DFT results

AlNaAsH in #186 | r2SCAN | electron density-of-states effective mass 1.2 m_e | conduction-band effective DOS at 300 K 3.1e+19 per cm³ | gap to the next-higher conduction band 0.25 eV | hole effective mass 0.77 m_e | hole DOS mass m_dh 3.5 m_e | effective density of states at the valence band edge at 300 K 1.7e+20 per cm³
V4SnSe8 in #12 | r2SCAN | atomic volume 22.8 A^3/atom
C16H12CuN8 in #15 | HSE06 | calculated bandgap energy 3.94 eV
LaPuH2I4 in P-6m2 | r2SCAN+rVV10 | La 5d electron count per atom (filled states) 2.0 | La 4f electron count per atom (filled states) 0.2 | centre of gravity of the occupied La 4f states with respect to the top of the valence band -2.10 eV | Pu 6d electron count per atom (filled states) 2.2 | Pu 5f electron count per atom (filled states) 5.3 | centre of gravity of the occupied Pu 5f states with respect to the top of the valence band -0.81 eV
Y4NBr3Cl2 in #12 | r2SCAN+rVV10 | reflectivity (450 nm) 34 % | reflectivity (550 nm) 33 % | reflectivity (633 nm) 34 % | reflectivity (650 nm) 37 %
Ni3(PO4)2 (trinickel bis(orthophosphate)) in #14 | HSE06 | largest magnitude of the magnetisation integrated over one Ni-centred atomic sphere 1.72 μB
Ba3GdRu2O9 in P63/mmc, 155Gd Mössbauer spectrum | r2SCAN | Gd isomer shift relative to the SmPd3 source 0.46 mm/s | gadolinium nuclear quadrupole coupling e²Qq -0.51 mm/s | electric field gradient (EFG) V_zz at gadolinium nuclei -1.15 ×10²¹ V/m² | EFG asymmetry parameter η at the Gd site 0.12
NbFeTe5 in #63 | r2SCAN+rVV10 | magnitude of the Fe spin magnetic moment with spin-orbit coupling 2.50 μB
K6BaCl8 in Fm-3m | HSE06 | calculated bandgap energy 6.64 eV
Ga2Eu3P4 in #15 | r2SCAN | mean Bader atomic volume of europium 20.9 Å³ | mean Bader atomic volume of gallium 14.9 Å³ | mean Bader atomic volume of phosphorus 29.9 Å³
LiEuB3S6 in Cc | r2SCAN | atomic volume 20.6 A^3/atom
InPt3Ca2Si4 in #115 | r2SCAN | density of states at the Fermi energy 0.35 per eV per atom